First-principles data

Y3Sc4N7 (R-3m), neutral Sc-on-Y antisite (site 2 of 2), 42-atom cell, from the pure elements / MACE-MPA-0+D3(BJ) (machine-learned potential) / formation energy -0.49 eV
TiMo$_{3}$STe$_{7}$ (Pm), neutral antisite Mo on the Te sublattice (Mo$_{\mathrm{Te}}$) (site 4 of 7), 24 atoms per supercell / r²SCAN+rVV10 / density of states within about 0.4 eV of the Fermi level 0.520 states/eV per atom
HfVSn$_{2}$O$_{8}$ (Immm) / r²SCAN / formation energy -2.49 eV per atom
ruthenia (C2/m) / HSE03 / density of states within about 0.2 eV of the Fermi level 0.358 states/eV per atom